Simulation summary

Within a collision-limit estimate on ωB97M(2)//PBE0-D3(BJ), the gas-phase reaction HfCl2(OiPr)2 → HfCl2(OiPr) + OiPr (remark: not checked against measurements) is found to have a log10 of an upper bound on the high-pressure rate constant in s⁻¹ at 200 °C of -37.5, a log10 of an upper bound on the high-pressure rate constant in s⁻¹ at 300 °C of -27.5 and a log10 of an upper bound on the high-pressure rate constant in s⁻¹ at 400 °C of -20.5.

Within a collision-limit estimate on ωB97M(2)//PBE0-D3(BJ), the gas-phase reaction ZnH(CF3) → Zn(CF3) + H (remark: not checked against measurements) is found to have a log10 of an upper bound on the high-pressure rate constant in s⁻¹ at 200 °C of -20.1, a log10 of an upper bound on the high-pressure rate constant in s⁻¹ at 300 °C of -13.7 and a log10 of an upper bound on the high-pressure rate constant in s⁻¹ at 400 °C of -9.2.

the gas-phase reaction TaF4I → TaF3I + F was studied in a collision-limit estimate on r2SCAN-D4//PBE0-D3(BJ) (remark: not checked against measurements), where its log10 of an upper bound on the high-pressure rate constant in s⁻¹ at 200 °C equals -45.4, its log10 of an upper bound on the high-pressure rate constant in s⁻¹ at 300 °C equals -34.4 and its log10 of an upper bound on the high-pressure rate constant in s⁻¹ at 400 °C equals -26.6.

Within a collision-limit estimate on CCSD(T)//PBE0-D3(BJ), the gas-phase reaction TeMe(tBu) → TeMe + tBu (remark: not checked against measurements; spin-orbit coupling is treated only roughly) is found to have a log10 of an upper bound on the high-pressure rate constant in s⁻¹ at 200 °C of -3.5, a log10 of an upper bound on the high-pressure rate constant in s⁻¹ at 300 °C of 0.4 and a log10 of an upper bound on the high-pressure rate constant in s⁻¹ at 400 °C of 3.2.

Within a collision-limit estimate on r2SCAN-D4//PBE0-D3(BJ), the gas-phase reaction In(CF3)Cl2 → In(CF3)Cl + Cl (remark: not checked against measurements) is found to have a log10 of an upper bound on the high-pressure rate constant in s⁻¹ at 200 °C of -22.8, a log10 of an upper bound on the high-pressure rate constant in s⁻¹ at 300 °C of -15.9 and a log10 of an upper bound on the high-pressure rate constant in s⁻¹ at 400 °C of -11.1.

the gas-phase reaction Ge(OH)4 → Ge(OH)3 + OH was studied in a collision-limit estimate on ωB97M-V//PBE0-D3(BJ) (remark: not checked against measurements), where its log10 of an upper bound on the high-pressure rate constant in s⁻¹ at 200 °C equals -29.1, its log10 of an upper bound on the high-pressure rate constant in s⁻¹ at 300 °C equals -20.8 and its log10 of an upper bound on the high-pressure rate constant in s⁻¹ at 400 °C equals -14.9.

Within a collision-limit estimate on ωB97M(2)//PBE0-D3(BJ), the gas-phase reaction Ga(tfac) → Ga + tfac (tfac: trifluoroacetylacetonato) (remark: not checked against measurements) is found to have a log10 of an upper bound on the high-pressure rate constant in s⁻¹ at 200 °C of -30.5, a log10 of an upper bound on the high-pressure rate constant in s⁻¹ at 300 °C of -22.2 and a log10 of an upper bound on the high-pressure rate constant in s⁻¹ at 400 °C of -16.4.

the gas-phase reaction POCl3 → POCl2 + Cl was studied in a collision-limit estimate on ωB97M-V//PBE0-D3(BJ) (remark: not checked against measurements), where its log10 of an upper bound on the high-pressure rate constant in s⁻¹ at 200 °C equals -22.2, its log10 of an upper bound on the high-pressure rate constant in s⁻¹ at 300 °C equals -15.2 and its log10 of an upper bound on the high-pressure rate constant in s⁻¹ at 400 °C equals -10.3.